| Formula | Symmetry | Theory | Result |
|---|---|---|---|
| orthorhombic MgCl2·4H2O | No. 60 | r2SCAN+rVV10 | first-neighbor distance r(O–H) 0.97 Å; first-neighbor distance r(Mg–O) 2.04 Å; first-neighbor distance r(H–Cl) 2.18 Å |
| orthorhombic SrRh3Si2 | No. 74 | r2SCAN | first-neighbor distance r(Rh–Si) 2.40 Å; first-neighbor distance r(Sr–Rh) 3.18 Å |